DFT results

Zr-alloyed anatase TiO₂ with 6 Zr on the Ti sublattice per 8 formula units (one quasi-random cell, stress-free, space group P-1, the ideal anatase cell's axes a ≤ b) was studied in PBEsol on r2SCAN+rVV10 geometries (remark: not checked against measurements), where its mean Born effective charge of Ti along a equals 5.89 e, its mean Born effective charge of Ti along b equals 6.04 e, its mean Born effective charge of Ti along c equals 5.04 e, its mean Born effective charge of Zr along a equals 5.65 e, its mean Born effective charge of Zr along b equals 5.65 e and its mean Born effective charge of Zr along c equals 5.24 e.